First-principles data

formula & symmetry & method & result \\
\hline
orthorhombic Ag₃Te₂ & Ibam, orthorhombic & HSE06 & theoretical VBM–CBM gap 0.00 eV \\
monoclinic TlYCl₄ & C2/c, monoclinic & r2SCAN+rVV10 & hole band mass in a direction inclined at 3° to [100] 0.66 mₑ; hole effective mass m_h* at 3° from the (001) normal 3.0 mₑ; effective hole mass parallel to b 44 mₑ \\